First-principles data

Formula & Symmetry & Case & Theory & Remark & Calculated bandgap energy [eV] & lab value \\
\hline
1T-CNb2S2 & - & at a pressure of 1.5 GPa & HSE06+D3(BJ) & - & 0.00 & CNb2S2 (MXene) at ambient pressure: band gap = 0 eV (a metal, no gap) \\
Cu4Si & I4/m & - & HSE06 & - & 0.00 & - \\
Se2TeTi & Pm & - & mBEEF & - & 0.00 & - \\
B-O5Ta2 & - & ε_[100] = -3%, uniaxial & AK13 & - & 3.95 & O5Ta2 (phase not stated): band gap = 4.0 eV (n-type) \\
CaF6LiLu & P3 & +1.6% uniaxial deformation along [1-100], cell otherwise fixed & SG4 & - & 7.60 & - \\
C4H20B4Cl2N2O6 & P-1 & at 3 GPa & r2SCAN+D3(BJ)-ATM+SOC & - & 4.18 & - \\
Sc2BiSbSe6 & Cm & - & TASK & - & 1.59 & - \\
AlCo4GeMn2 & P4/mmm & ε_[001] = -1.5%, uniaxial & LDA & - & 0.00 & - \\
HfTi2Cr2N5 & R3m & R3m order with 30% unlike pairs & HSE06 & not the ground state & 0.00 & - \\
MnO4S & Cmcm & -1.2% (001) biaxial strain & HSEsol & - & 4.80 & - \\
Ac2HfN2S2 & I4/mmm & ε_[001] = -1.5%, uniaxial & HSE06 & - & 2.01 & - \\
InSe & C2/m & -1.5% biaxial strain in the (100) plane & HSE06+D3 & doubtful: the k-points may have missed a band edge, or a crossing of bands & 2.09 & unstrained InSe (layered): band gap = 1.29 eV (indirect) \\
LiF5 & I41/amd & - & HSE06 & - & 1.90 & - \\
AsCd2CsRbSb & P1 & - & HSE06 & - & 0.49 & - \\
CaBeP2Te3Se3 & P1 & - & rev-vdW-DF2 & - & 0.61 & - \\
CoSSeTi3Zr3 & P-6 & - & HSE06 & - & 0.00 & - \\